Computed values

Compound  Case  Theory  Mixing energy relative to isostructural Sc₂Sb₂Se₃Te₃ and Sc₂Sb₂S₃Te₃ sheets [meV/atom]
SSb₂Sc₂Se₂Te₃  atomically thin sheet  PET-OMat-S (machine-learned potential)  -4.014